First-principles data

According to r2SCAN meta-GGA, a single vanadium impurity atom in Ti7SiN8 (space group Fm-3m) (remark: it replaces Si) has a ΔH_sol at saturation of -2.13 eV, a volume change of 1.8 Å³ per solute atom and an impurity moment μ_imp of 1.0 μ_B.

At the r2SCAN+rVV10 level, a single molybdenum impurity atom in In3Te4 (space group R-3m) (remark: it replaces In) shows a ΔH_sol at saturation of 0.88 eV, a volume change of -7.1 Å³ per solute atom and an impurity moment μ_imp of 2.1 μ_B.

At the r2SCAN+rVV10 level, a single strontium impurity atom in PrAs (space group Fm-3m) (remark: it replaces Pr) shows a ΔH_sol at saturation of 0.36 eV, a volume change of 5.8 Å³ per solute atom and a maximum binding energy between the solute and a neighbouring vacancy of 0.58 eV.

According to r2SCAN meta-GGA, a single barium impurity atom in fct CoPt (remark: it replaces Co) has a ΔH_sol at saturation of 5.47 eV and a volume change of 23.3 Å³ per solute atom.